Computed values

Co3Pt4Ga [P4/mmm] | DFT (r2SCAN) | magnetic moment per atom 0.00 μB per atom
Rb3BiF6 [R3] | hybrid DFT (HSE06) | calculated min. direct gap 6.28 eV
KRhS2 [R-3m] | DFT (r2SCAN) | density 4.27 g/cc | formation energy with respect to competing phases -63 meV/atom
Mn2Rh4AlGe [P4/mmm] | DFT (r2SCAN) | average volume per atom 13.6 Å3/atom
cubic Cl₆Cs₂Pb [Fm3̄m] | an optimally tuned hybrid (PBE-based) | tuned short-range exact-exchange admixture 36.8 % | mean-square spread of the Wannier orbital chosen for optimal tuning 2.40 Å²
tetragonal EuP₂RhRu [I4̄m2] | DFT (r2SCAN) | G-modulus 47 GPa | modulus of elasticity in tension 121 GPa
monoclinic K₂O₃Th [C2/m] | DFT (r2SCAN) | magnetic moment per atom 0.00 μB per atom
trigonal Au₃GdMg₂ [P3̄m1] | DFT (r2SCAN) | density 10.98 g/cc | crystal binding energy relative to isolated atoms 3.64 eV atom⁻¹ | DOS at the Fermi level 0.49 per eV per atom